compound, space group, case, method, remark, result
Hf0.25Zr0.75O2 (Pca2₁) doped with Ge at 6.25% of the cation sublattice, -, "stress-free, one quasi-random Zr23Hf7Ge2O64 cell, uniform polarization reversal with the polar and spacer layers swapping roles", GGA-PBEsol, not checked against measurements; another path to the same state is lower, energy barrier for polarization reversal 59.7 meV per formula unit
zinc-blende Si0.5Ge0.5, -, "interstitial Fe, an ordered alloy, charge +1, spin 3/2, about C3v symmetry, nucleus: Si with 4 Ge at 2.40 Å, 4.58 Å from the atom with the most spin, mean of 6 alike", PBEsol on HSE06 geometries, the isotropic part lacks core polarization, isotropic hyperfine constant a(²⁹Si) -1.74 MHz; anisotropic HF interaction constant b for ²⁹Si (defined by A∥ = a + 2b) -0.37 MHz
amorphous InGaZnO4 (a-InGaZnO4), -, "Ga atom (neighbours O at 1.89, 1.94, 1.97 and 1.99 Å; H at 1.64 Å; nearest metal In at 2.97 Å; 1.64 Å from the defect) at an O vacancy holding one H (charge 0; as H on metal; the missing O was bonded to 2 In, 1 Ga and 1 Zn; nearest metals Ga at 2.1 Å, In at 2.2 Å, Zn at 2.3 Å, In at 2.3 Å and Zn at 3.3 Å)", LAK on r2SCAN geometries, a learned potential made the glass; the structure isn't a minimum in HSE06; it may ionize in a larger cell; this form is never the stable one in HSE06, s-projected atomic spin population (PAW sphere) 0.010 electrons; p-orbital spin population in the atom's PAW sphere 0.013 electrons; local d spin magnetization in the PAW sphere 0.003 electrons
ScAl7N8, Cm, "interstitial Ta, an ordered alloy", DD-RSH-CAM, -, "shortest Ta–N bond length, q = -2 2.13 angstrom"
quartz (SiO2), P3221, "complex formed by a substitutional Mg impurity at the Si site and a substitutional P impurity at the Si site, charge 0, spin 1/2, about C1 symmetry, nucleus: O with 2 Si at 1.60 to 1.62 Å, 2.57 Å from the atom with the most spin", DD-PBE0 on HSE06 geometries, "HSE06, which gave the structure, may spread the hole too far", ¹⁷O hyperfine coupling (Axx + Ayy + Azz)/3 -4.34 MHz; ¹⁷O anisotropic HFCC A_aniso (A∥ = A_iso + 2A_aniso) -8.77 MHz; ¹⁷O CQ -5.42 MHz; integrated spin magnetization in the atom's Voronoi volume 0.043 electrons
fragmentation of surface-bound MoO2(NH3)Br into surface-bound MoO2Br and NH3 on the (001) face of beta-Mo2N terminated by molybdenum and nitrogen, -, -, harmonic transition-state theory on optB88-vdW//rev-vdW-DF2, the same calculation in rev-vdW-DF2 missed its lab check on barriers; the program warned about an electronic state, base-10 logarithm of the per-site reverse rate constant in s⁻¹ at 300 °C and unit coverages 5.9
La3Sn5, Cmcm, "r2SCAN structure, axes b < a < c", r2SCAN meta-GGA, -, "ballistic-limit conductance per cross-sectional area, current crossing the (001) plane 0.316 ×10¹⁵ S/m²; ballistic-limit conductance per cross-sectional area, current crossing the (100) plane 0.252 ×10¹⁵ S/m²; ballistic-limit conductance per cross-sectional area, current crossing the (010) plane 0.240 ×10¹⁵ S/m²; ballistic-limit conductance per cross-sectional area, current crossing the (110) plane 0.247 ×10¹⁵ S/m²; ballistic-limit conductance per cross-sectional area, current crossing the (101) plane 0.294 ×10¹⁵ S/m²; ballistic-limit conductance per cross-sectional area, current crossing the (011) plane 0.279 ×10¹⁵ S/m²"
MnP-type PtSi(010) carrying a lone Cl adsorbate in every surface cell, -, 134 Å² surface cell, r2SCAN meta-GGA, -, mean interatomic distance of bonded Si–Cl pairs linking added atoms and substrate 2.08 angstrom
am-HfO2 with a surface OH concentration of 6.7 per nm², -, "C atom (bonded to 3 H and Si; one of 3 alike) of intact adsorbed SiMe3Cl, coverage 0.84 per nm²", r2SCAN+rVV10, "one small patch, and a learned potential made the glass", d(C–H) 1.09 angstrom; d(C–Si) 1.85 angstrom; z coordinate relative to the highest non-hydrogen atom of the slab without adsorbate 0.5 angstrom
"a free-standing (11-20) film of 4 cation layers cut from α (corundum, R-3c) Ga2O3", -, "indexed on a 5.0 × 5.0 × 13.4 Å cell, bare", r2SCAN+rVV10, not checked against measurements; it may have no barrier to the lower form; only metastable, surface formation energy (mean of both faces) 1.92 J/m2; energy relative to the bulk β (C2/m) phase 580.0 meV per cation; energy relative to the most stable structure found for this film 15 meV per cation; vacuum-level difference ΔE_vac between the two sides (absolute value) 0.28 eV
reaction CH3CHC(O)CHCCHC* + O* → CH2CHC(O)CHCCHC* + OH* on the Ru(0001) surface, -, -, r2SCAN+rVV10//rev-vdW-DF2, the same calculation in rev-vdW-DF2 missed its lab check, "ETS − EIS, with the reactants adsorbed separately as the initial state 1.43 eV"
F-terminated bixbyite In2O3(111) (3.4 F nm⁻²), -, "reaction In* + 3 F* + 2 H2(g) → In vacancy + InH2F(g) + 2 HF(g) at a top In atom (originally bonded to 3 O and 3 F), 1.78 nm² cell", rev-vdW-DF2//r2SCAN+rVV10, r2SCAN+rVV10 missed its lab check on which materials etch, "overall reaction energy, normalised to the number of atoms removed 6.04 eV"
single interstitial Mo atom in a-Si2N2O, -, "charge 0, mean over cells' lowest sites", DD-PBE0 on r2SCAN geometries, not checked against measurements; a learned potential made the glass; the guest binds to a flaw of the glass in some cells; the glass settled further in some cells, E_sol (ref. free Mo atom) -2.63 eV
the gas-phase dissociative electron attachment e⁻ + Rh(Me-amd)(C2H4)2 → Rh(Me-amd)(C2H4)⁻ + C2H4, -, "Me-amd: N,N'-dimethylacetamidinato", r2SCAN-D4//ωB97X-D3(BJ), not checked against measurements, thermodynamic threshold energy at 0 K 1.05 eV
amorphous In-Ga-Zn oxide (In:Ga:Zn = 1:4:1), -, "O atom (bonded to 1 In and 2 Ga; 2.86 Å from the defect) at an O vacancy holding two H (charge 0; as two H on metals; the missing O was bonded to 1 In and 2 Ga; nearest metals Ga at 2.1 Å, Ga at 2.4 Å, In at 2.5 Å, Ga at 2.9 Å and Ga at 3.3 Å)", r2SCAN meta-GGA, not checked against measurements; a learned potential made the glass; with the core hole its sign may differ, "O 1s binding energy shift in the initial-state approximation, relative to the O mean in the pristine film -0.29 eV; change in the atom's initial-state O 1s binding energy on introducing the defect -0.06 eV"
"initially bare Ir(111), after adsorbing 11.8 I per nm²", -, "reaction HI(g) → I(surface) + 1/2 H2(g), 0.76 nm² cell", RPBE//r2SCAN+rVV10, "r2SCAN+rVV10 missed its lab check; a rebuilt layer, which a real surface needn't reach", "integral reaction energy at this coverage, averaged from zero coverage -0.31 eV"
I atom loss from gas-phase FeI(CO)⁻ to give Fe(CO)⁻, -, -, ωB97M-V//ωB97X-D3(BJ), not checked against measurements; spin-contaminated, dissociation energy at 0 K 4.23 eV
gaseous Ru(allyl)Br(CO)2, -, name: (allyl)bromodicarbonylruthenium, ωB97X-D3(BJ), -, Hirshfeld charge q(Ru) 0.37 e; Hirshfeld charge of the allyl group -0.02 e; Hirshfeld charge q(Br) -0.34 e; lowest sum of C and O Hirshfeld charges within one carbonyl ligand -0.02 e; highest sum of the C and O Hirshfeld charges within one carbonyl ligand 0.01 e
an adlayer of Al(CH3) on Rh(211), -, 1.07 nm² cell, rev-vdW-DF2, -, "work function for an areal density of 0.9 adsorbates per nm² 5.09 eV; adsorbate Bader charge, averaged over the adlayer, at 0.9 adsorbates/nm² 1.25 e; work function for an areal density of 3.7 adsorbates per nm² 5.03 eV; adsorbate Bader charge, averaged over the adlayer, at 3.7 adsorbates/nm² 1.25 e; work function for an areal density of 5.6 adsorbates per nm² 4.85 eV; adsorbate Bader charge, averaged over the adlayer, at 5.6 adsorbates/nm² 1.23 e"
Cl substituting for Al at the coincidence interface of Al-terminated θ-CuAl2(001) with Ti(0001), -, "substituting on the most compressed Al site, one solute atom per 1.08 nm², matched at 3:15 surface cells, rotated by 15°, Ti strained by 0.1% and -3.6%", r2SCAN meta-GGA, "not checked against measurements; an idealized interface, with no sites tried inside the Ti; the partner has distorted; the host has moments that may be an artifact; the interface was relaxed in a higher electronic state", segregation energy relative to a substitutional site in bulk CuAl2 (negative = favorable segregation) -0.46 eV
otherwise clean 2×1-reconstructed Si(001) under an in-plane strain of −3.0%, -, "reaction SiH3* → SiH2* + H* (decomposition of an adsorbed fragment; the group's H moves to a surface Si atom that is three or more bonds from its site, and its Si atom bonds to a surface Si atom that is two bonds from its site) at the two atoms of one dimer (Si-SiH3 and Si-H), 2.22 nm² cell", rev-vdW-DF2//r2SCAN+rVV10, "not checked against measurements; a state with two lone dangling bonds may have a lower, spin-polarized form", ΔE_rxn -0.30 eV
clean (111) facet of Cu, -, "reaction Ta(NMe2)5 → Ta(NMe2)4* + NMe2* (Ta(NMe2)5 = pentakis(dimethylamido)tantalum) at a full inhibitor layer of acetylacetone (enol) (bound by Hacac → C5H7O2* + ½ H2; 2.7 per nm²), 1.48 nm² cell", rev-vdW-DF2//r2SCAN+rVV10, "not checked against measurements; an unconfirmed saddle; the inhibitors move aside, over an unknown barrier", "ΔETS (vs. separated reactants) 1.73 eV; Ea from the adsorbed state 2.31 eV; inhibitor-induced shift in transition-state energy (inhibited minus uninhibited surface, each at its best site) 1.37 eV"
gas-phase dissociative ionization e⁻ + EtC≡CEt → CH3CHCCCH2CH3 + H⁺ + 2 e⁻, -, parent molecule: 3-hexyne, CCSD(T)//ωB97X-D3(BJ), -, thermodynamic threshold energy at 0 K 17.35 eV
tetragonal PbTiO3, -, substitutional Y impurity at the Pb site, r2SCAN meta-GGA, -, yttrium Bader net charge at a total defect charge of +1 2.29 e
bismuth-doped SiGe (F-43m) with a dopant concentration of 8.7×10²⁰ atoms/cm³ (3.7% of the germanium replaced), -, "ordered alloy, periodic array of neutral dopants, at the undoped r2SCAN lattice, no spin-orbit coupling", HSE06 on r2SCAN geometries, not checked against measurements, "change in VBM energy due to doping, with the host atom cores as reference -0.026 eV; Bloch character retained by the valence band edge 99 %; Bi character at the top of the valence band 3.4 %; conduction-band shift ΔEc relative to the undoped crystal, aligned at the host cores -0.109 eV; remaining spectral weight at the bottom of the conduction band 94 %; Bi character of the CBM 5.5 %"
SiO2 on Si0.75Ge0.25(001) strained to the silicon lattice, -, "Si dangling bond (backed by two Si and one Ge, a centre of the Pb family) near the interface, 0.9 Å into the Si0.75Ge0.25 from interface 1, total charge 0, reaction: Si• + H2O → Si-OH + H", HISS, "one path at one site in one model; the released atom ends up bonded, not free; not checked against measurements", ETS − EIS 1.12 eV
monoclinic ZrO2 (P21/c) with uncompensated O vacancies on 6.25% of O sites, -, "stress-free, Zr32O60 cell", GGA-PBEsol, "not checked against measurements; the gap is narrow, which makes responses unsure", "mean strain-clamped static permittivity, electronic plus ionic 21.9; one third of the trace of the optical dielectric tensor 7.21; lowest principal static dielectric constant at constant strain 17.7; intermediate principal value of the clamped static dielectric tensor 23.1; highest principal static k value at fixed strain 24.9"
gas-phase dissociative electron attachment e⁻ + MgH(NEtMe) → MgH + NEtMe⁻, -, -, CCSD(T)//ωB97X-D3(BJ), not checked against measurements, thermodynamic threshold energy at 0 K 2.46 eV
Pt(111) slab with an Al(CH3) adsorbate layer, -, 1.29 nm² cell, rev-vdW-DF2, not checked against measurements, "average formation energy per adsorbed species at 0.8 per square nanometre, referred to solid aluminum and the gases CH4 and H2 -2.00 eV; average formation energy per adsorbed species at 3.1 per square nanometre, referred to solid aluminum and the gases CH4 and H2 -1.93 eV; average formation energy per adsorbed species at 4.7 per square nanometre, referred to solid aluminum and the gases CH4 and H2 -1.90 eV; average formation energy per adsorbed species at 6.2 per square nanometre, referred to solid aluminum and the gases CH4 and H2 -1.84 eV; average formation energy per adsorbed species at 7.8 per square nanometre, referred to solid aluminum and the gases CH4 and H2 -1.69 eV; average formation energy per adsorbed species at 8.6 per square nanometre, referred to solid aluminum and the gases CH4 and H2 -1.58 eV"
the product complex of the gas-phase ligand exchange MoI4 + Al(CH3)3 → Mo(CH3)I3 + Al(CH3)2I, -, triplet, ωB97M-V//ωB97X-D3(BJ), not checked against measurements, relative enthalpy at 298 K (vs. separated reactants) -109.0 kJ mol⁻¹
the Σ59 (7-13)[11-2] symmetric tilt grain boundary in rock-salt TiN, -, -, RPBE, not checked against measurements, W_sep (work of separation) 1.64 J/m2
MoOBr on tetragonal MoSi2(112) with Si termination, -, -, RPBE//rev-vdW-DF2, the same calculation in rev-vdW-DF2 missed its lab check, "adsorption energy E_ads (negative = bound) -4.61 eV; energy of formation from Mo(s), HBr(g), H2O(g) and H2(g) -1.93 eV"